Crystal; System; Functional; Workfunction [eV]
GeP (germanium phosphide); neutral germanium on the phosphorus site (GeP) (site 3 of 3) in a sheet, 36-atom cell; PBEsol; 5.53